{"compound": "BiInS2", "space_group": "C2/m, No. 12", "method": "Meep, on r²SCAN+rVV10", "wire-grid PER at 193 nm [dB]": 24.3, "pass-axis transmittance of the wire grid at 193 nm [%]": 28}
{"compound": "LaSc2CrTe6", "space_group": "Cmc21, No. 36", "method": "HSE", "V/N [A^3/atom]": 33}
{"compound": "Mg3N2", "space_group": "C2/m, No. 12", "method": "r²SCAN", "magnetic moment per atom [μ_B/atom]": 0.0}
{"compound": "Ba3Ir2O9", "space_group": "R-3c, No. 167", "method": "r²SCAN", "position of the strongest infrared absorption line [cm^-1]": 688, "integrated intensity of the strongest infrared band [km/mol per formula unit]": 2360, "volume-normalised total infrared band strength [km/mol per Å³]": 40.32, "relative contribution of the strongest band to the total infrared intensity [%]": 29, "highest Γ-point phonon frequency without LO–TO splitting [cm^-1]": 754}
{"compound": "ZnCo3S4", "space_group": "P3m1, No. 156", "method": "Boltzmann equation in r²SCAN", "remark": "without scattering by spins", "anisotropy factor κ_lat(max)/κ_lat(min) at T = 300 K from the BTE with the r2SCAN meta-GGA": 1.17, "lowest directional κL at 300 K (r2SCAN, phonon BTE) [W/(m·K)]": 33.20, "avg. lattice thermal conductivity (LTC) at 300 K with the r2SCAN meta-GGA [W/(m·K)]": 36.9}
{"compound": "TlCuHfS3", "space_group": "P21/m", "system": "temperature: 900, bands: hse06, carriers: electrons, doping: 19", "method": "AMSET without the carriers' screening of phonons (r²SCAN's bands fitted to HSE06's, with spin-orbit coupling)", "electron mobility at 900 K (AMSET) [cm² V⁻¹ s⁻¹]": 2, "electron mobility μe at 900 K along the second-highest-mobility axis (AMSET) [cm² V⁻¹ s⁻¹]": 0.0, "polar optical phonon (POP) fraction of intrinsic electron scattering at 900 K [%]": 97, "polar optical phonon scattering rate of electrons in the pure crystal at 900 K [per ps]": 636.7, "μn from AMSET at 900 K and 10¹⁹ electrons/cm³ [cm² V⁻¹ s⁻¹]": 2, "σ (AMSET, ne = 10¹⁹ cm⁻³, T = 900 K) [S/cm]": 4}
{"compound": "SrSn4Te5", "space_group": "I4", "system": "temperature: 600, bands: hse06, carriers: holes, doping: 19", "method": "perturbation theory (r²SCAN)", "high-frequency dielectric constant ε∞ used in the AMSET calculation": 26.6}
{"compound": "ScNb2C2N", "space_group": "I4/mmm, No. 139", "system": "spin-orbit: if heavy", "method": "isotropic Eliashberg theory in r²SCAN", "superconducting Tc within the isotropic approximation to Eliashberg theory [K]": 7.4}